Simulation summary

Crystal	Space group	System	Method	Remark	⁹¹Zr Fermi contact term A_iso [MHz]
monoclinic ZrO2	P21/c	Sr on Zr's site next to Ta on Zr's site, charge -2, spin 1/2, about C1 symmetry, nucleus: Zr with 7 O at 2.06 to 2.27 Å, 3.42 Å from the atom with the most spin	PBEsol on HSE06 geometries	hardly checked against measurements for such a metal; the isotropic part is numerically unsure by about 3 MHz; the isotropic part lacks core polarization	-12.6